{"formula": "intermetallic Pt3AgCu4", "sg": "P2/m", "xc": "PET-OMat-S (machine-learned potential)", "bulk elastic modulus [GPa]": 168}
{"formula": "intermetallic Ni7Ag2", "sg": "P-62m", "xc": "DFT-PBEsol", "formation energy from the elements [eV per atom]": 0.27}